## reaction WOCl4(g) + 3 HCOOH(g) → W(s) + 3 CO2(g) + 4 HCl(g) + H2O(g)
r2SCAN+rVV10//rev-vdW-DF2 results
remark: this method missed its lab check, putting depositions too far uphill
reaction energy (electronic): 1.42 eV
reaction free energy at 200 °C with each gas at 1 bar: -1.36 eV
reaction free energy at 300 °C with each gas at 1 bar: -1.86 eV
reaction free energy at 400 °C with each gas at 1 bar: -2.36 eV

## the reaction Co(acac)2(g) + (CH3)3CNH2(g) → Co(s) + 2 OCHCHCO(g) + CHCNH2(g) + 3 C2H6(g), acac: acetylacetonate
rev-vdW-DF2 results
remark: this method missed its lab check, putting depositions too far uphill
reaction energy (electronic): 5.23 eV
reaction free energy at 200 °C with each gas at 1 bar: 1.53 eV
reaction free energy at 300 °C with each gas at 1 bar: 0.84 eV
reaction free energy at 400 °C with each gas at 1 bar: 0.16 eV

## the reaction Ti(N(CH3)2)4(g) + 2/3 Si3H8(g) → TiSi2(s) + 2 HN(CH3)2(g) + 2 CH3NCH2(g) + 8/3 H2(g)
r2SCAN+rVV10//rev-vdW-DF2 results
remark: this method missed its lab check, putting depositions too far uphill
reaction energy (electronic): 2.37 eV
reaction free energy at 200 °C with each gas at 1 bar: -0.87 eV
reaction free energy at 300 °C with each gas at 1 bar: -1.49 eV
reaction free energy at 400 °C with each gas at 1 bar: -2.10 eV

## reaction Mo(C6H6)2(gas) + 2 SiH3CH3(gas) ⟶ MoSi2(solid) + 7 C2H2(gas) + 5 H2(gas)
r2SCAN+rVV10//rev-vdW-DF2 results
remark: this method missed its lab check, putting depositions too far uphill
reaction energy (electronic): 16.01 eV
reaction free energy at 200 °C with each gas at 1 bar: 8.62 eV
reaction free energy at 300 °C with each gas at 1 bar: 7.30 eV
reaction free energy at 400 °C with each gas at 1 bar: 5.96 eV